Computed values

Ba2Sc2O5 [Pbam]; r²SCAN; shortest Sc–O distance 1.96 Å; shortest Ba–O distance 2.69 Å
GaSr2N [Pnma]; r²SCAN+rVV10; shortest Ga–N distance 1.93 Å; shortest Sr–N distance 2.57 Å
C5H6ClN3 [P21/c]; r²SCAN+rVV10; shortest H–N distance 1.03 Å; shortest C–H distance 1.08 Å; shortest C–N distance 1.32 Å; shortest C–Cl distance 1.75 Å
BaSr6Ag2 [C2/m]; r²SCAN; shortest Sr–Ag distance 3.16 Å; shortest Ba–Sr distance 4.42 Å
PbInCrCl6 [P312]; r²SCAN+U+rVV10; shortest Cr–Cl distance 2.37 Å; shortest Pb–Cl distance 2.88 Å; shortest In–Cl distance 3.09 Å
ZrAtBr2 [Ama2]; r²SCAN+rVV10; shortest Zr–Br distance 2.70 Å; shortest Zr–At distance 2.98 Å
CaLuO4B [Pnma]; r²SCAN; shortest B–O distance 1.38 Å; shortest Lu–O distance 2.16 Å; shortest Ca–O distance 2.23 Å
ZrHf2B6 [P6/mmm]; r²SCAN; B–B nearest-neighbor distance 1.80 Å; shortest Hf–B distance 2.52 Å; shortest Zr–B distance 2.53 Å
InBe2NaF8 [C2/m]; r²SCAN; shortest Be–F distance 1.47 Å; shortest In–F distance 2.07 Å; shortest Na–F distance 2.20 Å
Cr2PbRb3Cl9 [C2]; r²SCAN+U+rVV10; shortest Cr–Cl distance 2.37 Å; shortest Pb–Cl distance 2.74 Å; shortest Rb–Cl distance 3.28 Å
NpCuSrO5 [P-1]; r²SCAN; shortest Cu–O distance 1.83 Å; shortest Np–O distance 1.89 Å; shortest Sr–O distance 2.50 Å
Y4InC2S [P-6m2]; r²SCAN; shortest Y–C distance 2.50 Å; shortest Y–S distance 2.84 Å; shortest Y–In distance 3.44 Å
Ta2Ba2O7 [Imma]; r²SCAN; shortest Ta–O distance 1.93 Å; shortest Ba–O distance 2.51 Å
InZr2Sc3 [Pmc21]; r²SCAN; shortest Sc–In distance 3.08 Å; shortest Sc–Zr distance 3.09 Å; Zr–Zr nearest-neighbor distance 3.14 Å
RhCaRbCl6 [P312]; r²SCAN+rVV10; shortest Rh–Cl distance 2.36 Å; shortest Ca–Cl distance 2.71 Å; shortest Rb–Cl distance 3.23 Å
Au2CsSbSe4 [I222]; r²SCAN+rVV10; shortest Au–Se distance 2.43 Å; shortest Sb–Se distance 2.52 Å; shortest Cs–Se distance 3.69 Å